Simulation summary

optB88-vdW//r2SCAN+rVV10 predicts that tricarbonyl(trimethylenemethane)ruthenium adsorbed on a full inhibitor layer of pentanenitrile (bound by BuCN → C5H8N* + ½ H2; 2.8 per nm²) on TiN(100) (clean surface) (lateral cell area: 1.78 nm²) (remark: not checked against measurements; its electronic state is in doubt) has an E_ads of the molecule (negative = bound) of -1.00 eV.